We ran r2SCAN+rVV10 on the reaction Si-O + H2O → Si-OH + H-O of one molecule with one Si-O bond in SiOₓ glass (x = 1.75, simulated as Si₄₀O₇₀) (molecular precursor state at one 137° Si–O–Si bridge selected for a low transition state, bond to be broken 1.63 Å, 4 O on the attacked Si, 2 Si on the leaving O) (remark: the glass is a bond-switching model) and found that its Bader effective charge of the Si being attacked is 3.27 e, its net Bader charge on the departing O is -1.63 e, its q_Bader(O of the molecule) is -1.26 e and its atoms-in-molecules (AIM) net charge of the transferred hydrogen is 0.64 e.

When an O atom (neighbours Ga at 1.94 Å (which has 4 O), In at 2.25 Å (4 O), In at 2.27 Å (4 O), In at 2.27 Å (6 O); 2.82 Å from the defect) at an O vacancy (charge +1; the missing O was bonded to 2 In and 1 Zn; nearest metals In at 1.9 Å, In at 2.2 Å, Zn at 2.5 Å, Ga at 3.4 Å and Ga at 3.6 Å) in InGaZnO₄ in the amorphous state is calculated with DFT-r2SCAN (remark: not checked against measurements; a learned potential made the glass; this form is never the stable one in HSE06), the one-third of the trace of the ¹⁷O hyperfine tensor is -128 MHz, the principal value of A(¹⁷O) with the smallest magnitude is -104 MHz, the principal ¹⁷O hyperfine coupling constant of intermediate magnitude is -105 MHz and the largest-magnitude principal component of the oxygen-17 hyperfine interaction is -175 MHz.

When the reaction SiClI3* → SiClI2* + I* on Si-terminated MnP-type RhSi(011) (axes b < a < c) is calculated with optB88-vdW//rev-vdW-DF2 (remark: the same calculation in rev-vdW-DF2 missed its lab check; a reactant or product has no intact minimum; further bonds break past the saddle), the energy barrier for the surface reaction from the adsorbed initial state is 0.00 eV and the ETS relative to the gas-phase reactant is -1.04 eV.

We ran rev-vdW-DF2 on the reaction MoO(H2O)N* → MoON* + H2O* on Mo/N-terminated β-Mo2N(001) (remark: this method missed its lab check) and found that its energy barrier for the surface reaction from the adsorbed initial state is 0.58 eV.

When decomposition of adsorbed Mo(PF)F to adsorbed MoF and adsorbed PF on the Mo(110) surface is calculated with r2SCAN+rVV10//rev-vdW-DF2 (remark: the same calculation in rev-vdW-DF2 missed its lab check), the energy barrier for the surface reaction from the adsorbed initial state is 0.94 eV.

When S at the Σ3 (112)[1-10] symmetric tilt grain boundary in fcc Cu (1.6 solute atoms per nm²) is calculated with RPBE (remark: the same calculation in r2SCAN missed its lab check), the minimum segregation energy over all sites, relative to the most stable bulk Cu site (negative if bound) is -0.40 eV.

We ran DFT-PBEsol on a Ti interstitial defect (Tiᵢ) in GaAs (most stable configuration on the diffusion path) (remark: the same calculation in r2SCAN missed its lab check) and found that its lowest eigenvalue of the elastic dipole tensor in charge state +2, with the Fermi level at the VBM (positive for lattice expansion) is 5.9 eV, its median eigenvalue of Pij for q = +2 and EF = Ev (positive = lattice expansion) is 5.9 eV and its P1 in the +2 charge state for EF = Ev (elastic dipole principal values ordered P1 ≥ P2 ≥ P3, positive for dilatation of the crystal) is 6.8 eV.

We ran a collision-limit estimate on r2SCAN-D4//PBE0-D3(BJ) on the gas-phase reaction NiCl2(tmeda) → NiCl(tmeda) + Cl (tmeda: tetramethylethylenediamine) (remark: not checked against measurements) and found that its log10 of an upper bound on the high-pressure rate constant in s⁻¹ at 200 °C is -23.6, its log10 of an upper bound on the high-pressure rate constant in s⁻¹ at 300 °C is -16.5 and its log10 of an upper bound on the high-pressure rate constant in s⁻¹ at 400 °C is -11.5.